Computed values

HSE06-D3(BJ) gives the band of the Hf-Cl stretch of Cl bonded to Hf (one mode per cell) at the reacting site before the step (O)2HfCl2* + H2O → (O)2HfCl(OH)* + HCl (earlier: HfCl4 binds at O-H and loses Cl as HCl, then the grafted group loses Cl as HCl to another O-H) on amorphous SiO2 with a surface OH density of 4.1 nm⁻² (1.5 nm² surface cell) (remark: not checked against measurements; one small patch, and a learned potential made the glass; less sure, as it couples to atoms that were held) a surface-normal component of the infrared intensity per cell of 44 km/mol.